DFT results

TiFe6Al5 [C2/m] by DFT-r2SCAN → field gradient Vzz (Ti) 1.28 ×10²¹ V/m², field gradient's asymmetry (Ti) 0.51, quadrupole coupling size (Ti) 7.64 MHz, highest NQR line (Ti) 1.59 MHz
SiP2S6 [R3, #146] by r2SCAN+rVV10 → electron density of states mass 0.47 m_e, effective density of conduction states at 300 K 8e+18 per cm³, distance to the next conduction band 1.54 eV, hole mass 1.8 m_e, hole density of states mass 6.3 m_e, effective density of valence states at 300 K 4e+20 per cm³
C2H14Mn2N2O10P2 [P1, #1] by DFT-HSE06 → sizes of the largest moments within atomic spheres (Mn) 4.22 μB
barite (barium sulfate) by DFT-r2SCAN → mean electron effective mass 0.51 electron masses
NbFeIrZn [F-43m] by DFT-r2SCAN → sizes of spin moments (with spin-orbit coupling, Fe) 2.60 μB, sizes of spin moments (with spin-orbit coupling, Ir) 0.19 μB
intermetallic La2Ag3AuZn4 [P-4m2, #115] by DFT-r2SCAN → electrons per atom (filled shells, Au 5d) 9.7, band centre from the Fermi level (filled shells, Au 5d) -4.87 eV, electrons per atom (filled shells, Zn 3d) 10, band centre from the Fermi level (filled shells, Zn 3d) -7.49 eV
barium cobalt bromide BaCoBr4 [I4_1/amd, #141] by r2SCAN+U+rVV10 shifted to the HSE06 gap → refractive index at 589 nm (across c) 1.77, refractive index at 589 nm (along c) 1.82
NiCuAl [P63/mmc] by DFT-r2SCAN → permittivity at 633 nm (ε1) -2.2, permittivity at 633 nm (ε2) 8.7
intermetallic Mg2FeCo3 [R-3m, #166] by DFT-r2SCAN → field gradient Vzz (Mg) 0.04 ×10²¹ V/m², field gradient's asymmetry (Mg) 0.00, quadrupole coupling size (Mg) 0.201 MHz, highest NQR line (Mg) 0.060 MHz, field gradient Vzz (Fe) -9.01 ×10²¹ V/m², field gradient's asymmetry (Fe) 0.00
NiOF3 [P-1, #2] by r2SCAN+U+rVV10 → bulk over shear modulus 2.00, longitudinal sound speed 3.60 km/s, transverse sound speed 1.97 km/s, mean sound speed 2.20 km/s, Debye temperature 288 K, minimum lattice thermal conductivity 0.81 W/(m K)
intermetallic Ta2CuZn [P4mm, #99] by DFT-r2SCAN → absorption of a small sphere in water (400 to 700 nm) 15 μm²/μm³, absorption of a small sphere in water (700 to 1350 nm) 4.9 μm²/μm³
C6H20I4N2O2Pb [P2_1/c, #14] by DFT-HSE06 → computed band gap 2.55 eV
C10H5Cl4NS2 [P21] by r2SCAN+rVV10 → energy above hull 298 meV/atom, cohesive energy 4.77 eV/atom, density 1.81 g/cm³
C9H9NO3S [P-1] by r2SCAN+rVV10 shifted to the HSE06 gap → onset of direct absorption at 1 per μm 3.45 eV, computed onset above band gap 0.02 eV, onset of direct absorption at 10 per μm 3.47 eV, direct absorption at 589 nm 0.00 per μm, efficiency of an ideal solar cell 0.5 μm thick by direct absorption 1.5 %
americium technetium oxide Am5Tc2O12 [C2/m, #12] by DFT-r2SCAN → formation energy -2.78 eV per atom
intermetallic SrAg6Ga4 [P-6m2, #187] by DFT-r2SCAN → field gradient Vzz (Sr) -1.31 ×10²¹ V/m², field gradient's asymmetry (Sr) 0.00, quadrupole coupling size (Sr) 9.69 MHz, highest NQR line (Sr) 1.62 MHz
NaCl-type lanthanum monoxide by DFT-r2SCAN → daylight through a 10 nm film 73 %, mean interband ε2 from 800 to 2500 nm 0.79
CrTaO4 [Cmmm] by r2SCAN+U → mean Bader charge (Cr) 1.94 e, mean Bader charge (Ta) 3.05 e, mean Bader charge (O) -1.25 e
TaV2Sn [P4/mmm] by DFT-r2SCAN → plasma frequency 3.08 eV, rms Fermi velocity 2.79 ×10⁵ m/s, resistivity times mean free path 15.6 ×10⁻¹⁶ Ω m², lowest plasma frequency 3.02 eV, highest plasma frequency 3.21 eV, resistivity times mean free path along best axis 15.4 ×10⁻¹⁶ Ω m²
lanthanum gold tin germanide La2Au4SnGe3 [P-4m2, #115] by DFT-r2SCAN → interband ε2 (3 eV) 14, interband ε2 (5 eV) 7.4
intermetallic Cu2HfGa [P6_3/mmc, #194] by DFT-r2SCAN → interband ε2 (3 eV) 16, interband ε2 (5 eV) 10
intermetallic In7Sn2Bi3 [P2/m, #10] by r2SCAN+rVV10 → mean Bader basin volume (In) 26.3 Å³, mean Bader basin volume (Sn) 28.7 Å³, mean Bader basin volume (Bi) 31.3 Å³
Ca2Pd2Au5In [P4/mbm] by DFT-r2SCAN → nearest neighbours (Pd–Au) 2.72 Å, nearest neighbours (Ca–Pd) 2.78 Å, nearest neighbours (Au–In) 2.93 Å
barium ruthenium platinum phosphide Ba2RuPtP [P4/nmm, #129] by r2SCAN+rVV10 → plasma frequency 2.34 eV, rms Fermi velocity 3.74 ×10⁵ m/s, resistivity times mean free path 36.5 ×10⁻¹⁶ Ω m², lowest plasma frequency 1.14 eV, highest plasma frequency 2.75 eV, resistivity times mean free path along best axis 27.1 ×10⁻¹⁶ Ω m²
SI2O6 (iodosyl sulfate) [C2/c, #15] by DFT-HSE06 → computed least direct gap 3.23 eV, computed band gap with spin-orbit coupling 2.99 eV, computed least direct gap with spin-orbit coupling 3.12 eV
MoNi6Ga [P4/mmm] by DFT-r2SCAN → interband ε2 (3 eV) 16, interband ε2 (5 eV) 6.8
silver magnesium aluminum telluride Ag2MgAlTe4 [I-4, #82] by r2SCAN+rVV10 → computed band gap with spin-orbit coupling 0.00 eV
La7Fe2Zn [P4/mbm] by DFT-r2SCAN → computed band gap 0.00 eV
intermetallic Pr7Ni3 [P6_3mc, #186] by DFT-r2SCAN → interband ε2 (3 eV) 12, interband ε2 (5 eV) 4.8
sodium iron fluoride Na2Fe3F8 [C2/m, #12] by r2SCAN+U → distance to the next valence band of its spin 0.11 eV, distance to the valence top of the other spin 1.58 eV
Ti6Co7 [R-3m] by DFT-r2SCAN → resistivity times mean free path along worst axis 34.8 ×10⁻¹⁶ Ω m², spin polarisation of current 31 %
strontium chromium tantalum oxide Sr4CrTa3O12 [Im-3m, #229] by r2SCAN+U → interband ε2 (3 eV) 0.21, interband ε2 (5 eV) 1.3